Simulation summary

## rhombohedral Ba4GeO12Ti3 in R3m
r2SCAN meta-GGA results
static dielectric constant κ: 85

## orthorhombic HoZn2 in Imma
DFT (PBEsol) results
constant-volume pressure rise per kelvin at 300 K from DFT-PBEsol: 3.45 MPa/K
PBEsol Bα² (α = mean linear CTE at 300 K): 16.6 J/(m³ K²)

## tetragonal Bi2ClO4Sc in P4/mmm
HSE06 hybrid DFT results
calculated electronic band gap: 2.6 eV

## defect stannite CdIn2Te4
r2SCAN+rVV10 results
enthalpy of formation: -0.5 eV/atom

## hexagonal PtSbY in P6_3mc
r2SCAN meta-GGA results
magnetic moment: 0.0 μB per atom

## monoclinic Cl6ITa in C2
rev-vdW-DF2 results
crystal density: 3.55 g/cm³
energy relative to the most stable decomposition products: 20 meV atom⁻¹

## cubic CsClO4 in F-43m
r2SCAN meta-GGA results
remark: without LO-TO splitting
highest-frequency Γ mode without LO–TO splitting: 1100 cm⁻¹

## trigonal Al4P8YZn4 in P3m1
PBEsol, at 300 K with vibrations results
atomic volume at 300 K with phonon contributions (PBEsol): 19.74 Å³ per atom

## tetragonal CdIK in P4/nmm
HSE06 hybrid DFT results
calculated electronic band gap: 3.2 eV

## orthorhombic CKNO in Ima2
HSE06 hybrid DFT results
calculated electronic band gap: 6.5 eV

## monoclinic S2SeTh2 in C2/m
r2SCAN meta-GGA results
volume per atom: 29 Å³ per atom

## Ca2TlGe2 in P4/mbm
r2SCAN meta-GGA results
volume per atom: 25 Å³ per atom

## hexagonal O3RaTi in P6_3/mmc
HSE06 hybrid DFT results
calculated electronic band gap: 3.3 eV

## tetragonal DyP2Ru2 in I4/mmm
r2SCAN meta-GGA results
volume per atom: 15 Å³ per atom

## SrZn2As2 in P-3m1, temperature: 300, grain: 50
Boltzmann equation in r2SCAN+rVV10 results
directionally averaged lattice thermal conductivity κL at 300 K from the r2SCAN phonon BTE: 5.66 W/(m·K)
lattice part of the thermal conductivity at 50 nm grain size and 300 K calculated with dispersion-inclusive r²SCAN: 3.0 W/(m·K)

## triclinic F5Te in P1
HSE06 hybrid DFT results
calculated smallest direct gap: 5.58 eV